First-principles data

HSE06 ΔSCF on r²SCAN+rVV10 geometries run on amino-functionalized (001) facet of monoclinic-phase HfO2, carrying 3.8 NH2 bridges and 3.8 OH bridges per nm², surface Hf atom (bonded to 5 O and N, and to F of the adsorbate; 1.2 Å below the adsorbate-free surface's top heavy atom) beside reacted HF (split into F (on Hf) and H (on N)), at a coverage of 0.95/nm² (remark: its lab check passed, but had no case like this; the surface is metastable, as it has a lower form; other products may be lower; less sure for a transition metal in a compound) finished: Hf 4f7/2 chemical shift referenced to the substrate's own Hf 4f7/2 line = 0.08 eV